Computed values

Task: estimate the r2SCAN result for Se on N's site at the threading mixed (a+c) dislocation in AlN (P63mc) (Burgers vector 1/3⟨11-23⟩, line along [0001], glide plane (1-100), lowest core structure found, one defect per 10.0 Å of line) (remark: this method missed its lab check in Si; the core shifts or is rebuilt, so it depends on the defects' spacing; may not be converged with the cell's size).
Answer: defect–dislocation binding energy at midgap EF, q = 0 at the core and q = +1 in the bulk, positive for attraction 3.58 eV, defect–dislocation binding energy for q = +1, positive for attraction 3.14 eV and defect–dislocation binding energy for q = 0, positive for attraction 5.72 eV